First-principles data

formula & space group & theory & result \\
\hline
AlB3Fe10 & Fm-3m & r²SCAN & Bader partial charge averaged over Fe sites 0.13 e; Bader partial charge averaged over Al sites 1.46 e; Bader partial charge averaged over B sites -0.92 e \\
ordered Ta0.5Nb0.5W & P4/mmm & r²SCAN & Bader partial charge averaged over Ta sites 0.68 e; Bader partial charge averaged over Nb sites 0.69 e; Bader partial charge averaged over W sites -0.69 e \\